Calculated properties

potassium tetrabromogallate (KGaBr4) [R3c], (11-20) slab, terminated by a half layer of Br over a half layer of Br and K / r²SCAN+rVV10 / γ_surf: 0.13 J m⁻²
wurtzite GaP [P63mc], interstitial H / r²SCAN with HSE06 band edges / ZPL position for electron capture by a center of charge 0: 1.30 eV / dFC (electron capture, initial charge state 0): 0.81 eV / mean phonon energy of the q → q − 1 electron-capture transition with q = 0: 43 meV / classical nonradiative multiphonon (NMP) barrier for electron capture in charge state 0: 0.07 eV
AgAsO5Sn [C2/c], substitutional nitrogen on the oxygen site, crystallographic site 8f, atomic coordinates (0.1, 0.21, 0.62) / r²SCAN with HSE06 band edges / (+1/0) donor level above the valence band: 0.59 eV / (+1/0) donor level below the conduction band: 1.70 eV / (0/−1) acceptor level above the valence band: 1.54 eV / (0/−1) acceptor level below the conduction band: 0.76 eV
V2O(PO4) [I41/amd], (110) surface, ending in half a plane of V2O4 over OP, V2O4 and OP / r2SCAN meta-GGA / electron work function: 4.42 eV